SrCa5Se6 (C2/m) by PET-OMat-S (machine-learned potential) → average volume per atom 27.3 Å³ per atom
MoNi2Cu (I4/mmm) by RPA@r²SCAN → E_f 0.10 eV per atom
Cs2IrBr5 (P4/mmm) by PBEsol (remark: doubtful) → largest atomic spin magnetic moment 0.001 Bohr magnetons
HfTi3O8 (R-3m) by MACE-MPA-0 (machine-learned potential) → average volume per atom 9.8 Å³ per atom
ScTi4Ga5 (P4/mmm) by PET-OMat-S (machine-learned potential) → K0 103 GPa
cubic double perovskite Sr2AlTaO6, +0.5% biaxial strain in the (110) plane by r2SCAN → average volume per atom 11.9 Å³ per atom
ReNiSn (P4/nmm) by PET-OMat-S (machine-learned potential) → average volume per atom 17.2 Å³ per atom
Nb6AgPd3 (Amm2) by PBEsol → K0 190 GPa
TaCoPtAl (F-43m) by BLYP → net magnetic moment μ 0.32 μ_B/atom
MgNbOsAl (F-43m) by PBE0 → theoretical band gap 1.46 eV
Mg2TiSiN4 (Pmc21) by HSE06 → E_f -1.32 eV per atom
Mo4InAlC2 (P-6m2) by optB88-vdW → average volume per atom 14.1 Å³ per atom
Sr2SnO4 (P21/c), -0.8% uniaxial strain along [010] by r2SCAN → maximum first-shell bond length around oxygen 1.987 Å, mean transverse normal strain 0.259 %
KLaO2 (P63/mmc), on the lattice of KYO2 by mBJ → direction-averaged hole mass mh (harmonic mean) 2.391 m_0
TiCo6Si5 (Cmmm), at 6 GPa by HISS → average volume per atom 10.5 Å³ per atom
Sc3Ru2Ga (P4/mmm) by PBEsol → elastic stiffness c33 168.3 GPa, elastic stiffness c44 60.75 GPa, VRH Poisson's ratio 0.290, speed of sound (longitudinal, polycrystalline) 5.525 km s⁻¹, transverse sound velocity vt of the polycrystalline aggregate 3.005 km s⁻¹, Debye temperature from elastic constants 390.4 K
MnMoP2 (P63/mmc) by HSE06 (remark: doubtful) → K0 128 GPa
Cu4Ba2SrCaBi4 (C2/m) by r2SCAN → average volume per atom 28.5 Å³ per atom
ZnHg4STe4 (Imm2) by PET-OMAD-S (machine-learned potential) → E_f -0.20 eV per atom
Cu2HgSiSSe3 (Cm) by r2SCAN → K0 69 GPa
VFeCoGa (P42/mmc) by PBEsol+DMFT → theoretical band gap 0.00 eV
MnFeSn (Pnma), -2.4% biaxial strain in the (001) plane by PBEsol+DMFT → highest long-lived on-site d-electron moment in the paramagnetic (PM) phase 2.772 Bohr magnetons, highest instantaneous on-site magnetic moment of the d electrons 3.115 Bohr magnetons
CaLaPt2Ni6B2 (P6/mmm), +2% biaxial strain in the (0001) plane, other dimensions held by r2SCAN → reflectance R at λ = 589 nm 55.26 %, real refractive index (589 nm) 3.396, optical extinction coefficient at a wavelength of 589 nm 3.322, real refractive index (193 nm) 1.368, optical extinction coefficient at a wavelength of 193 nm 1.764
Ruddlesden-Popper Sr3Mn2O7 by PBE+U → largest atomic spin magnetic moment 3.000 Bohr magnetons
CuAuSn6 (R-3) by PBEsol (remark: without LO-TO splitting) → highest Γ-point phonon frequency 194 1/cm
MoCr3Al2C2 (P3m1) by PET-OMat-S (machine-learned potential) → average volume per atom 11.7 Å³ per atom
Hg3Zn2S5 (I-4m2) by HSE06 → average volume per atom 23.4 Å³ per atom
B2PN (Cmm2), Pmm2 order with 67% unlike pairs by HSE06 (remark: doubtful: it includes the strain energy of another functional's geometry) → configurational energy (Amm2 ordering taken as zero) 6.130 meV/atom
MoTlOCl4 (C2), +1% uniaxial strain along [001] by r²SCAN+rVV10 → net magnetic moment μ 0.14 μ_B/atom
Ca2LaYGa4Si4 (C2/m) by HSE06 → average volume per atom 21.6 Å³ per atom
RbK2Cu3Sb2 (R-3m) by PET-MAD-S 1.6 (machine-learned potential) → lowest q = 0 optical phonon frequency ν_opt (minus sign if imaginary) -48.54 1/cm
MnAg3Se4 (I-42m), spins alternating (110) planes by PBEsol → volumetric mass density 6.070 g/cm3, average distance from each atom to its closest neighbor 2.377 Å